Calculated properties

At the PBE+D3(BJ) level, a nanosheet of S2SeTi2 [P-3m1, No. 164] (2-layer slab) (remark: doubtful) shows a density of states within about 0.2 eV of the Fermi level of 0.677 states/eV per atom.
According to WC, neutral indium on the aluminum site in AlGa2InO6 [R3, No. 146] (40-atom supercell, elemental reference states) (remark: doubtful: it includes the strain energy of another functional's geometry) has a formation energy of 4.19 eV.
At the rev-vdW-DF2 level, Sb2SeTe2 [Cm, No. 8] shows a theoretical gap between filled and empty levels of 0.153 eV.
At the GGA-PBEsol level, the (001) facet of rutile GeO2 (4.3 Å slab) shows a mean distance to the nearest neighbour of 1.800 Å, a distance between the film's outermost nuclei of 3.219 Å and a shortest distance between two atoms of 1.784 Å.
At the GGA-PBEsol level, the (001) facet of AgCuSn [I4/mmm, No. 139] (19.9 Å slab) shows a surface energy of 0.87 J/m2.
At the DFT-LDA level, the (0001) surface of Zr3C2 [R-3c] (5.4 Å film) shows a work function of 4.30 eV.
At the GGA-PBE level, MgS2SeZn2 [P3m1, No. 156] shows a formation energy of -0.92 eV/atom.
According to HSE06@PBE, the (001) surface of high-temperature clinoenstatite (MgSiO3) [C2/c] (7.4 Å film) has a theoretical smallest direct gap of 5.132 eV. Measurements on bulk MgSiO3 (enstatite, Pbca) find a band gap of 8.8 eV (300 K, normal-incidence specular reflectance).
According to r²SCAN, the (100) facet of B19 IrW (6.7 Å slab) has a surface energy of 2.92 J/m2.
According to GGA-PBEsol, CuO [P42/mmc] has a density of states within about 0.2 eV of the Fermi level of 0.561 states/eV per atom and a mean Fermi velocity of 2.953 10⁵ m/s.
At the GGA-PBEsol level, the (110) surface of PtAl [P4/mmm] (9.1 Å film) shows a density of states within about 0.2 eV of the Fermi level of 0.321 states/eV per atom.
At the PBE+D3(BJ) level, the (110) facet of AlAs (4.1 Å slab) shows an ionization energy of 5.56 eV. Measurements on AlAs (F-43m) find an ionisation energy of 6 eV.
At the GGA-PBEsol level, O4SiTi [F-43m, No. 216] (remark: doubtful) shows a mean electron effective mass of 3.58 m_e.
At the DFT-LDA level, a neutral Fe vacancy in marcasite FeS2 [Pnnm] (48-atom cell) shows a theoretical widest gap near the Fermi level of 0.413 eV and a theoretical gap between filled and empty levels of 0.000 eV.
At the GGA-PBEsol level, the (10-10) facet of Pb6S5Se [P-3m1, No. 164] (7.3 Å slab) shows a surface energy of 0.42 J/m2.
According to GGA-PBE, the (11-20) surface of Pb3CdS4 [R-3m] (4.2 Å film) has an electron affinity of 2.97 eV.